Measurements on MnTe (zincblende, F-43m) find a band gap of 3.18 eV (film, 10 K). zinc-blende MnTe was studied in hybrid DFT (HSE06), where its calculated band gap equals 2.83 eV.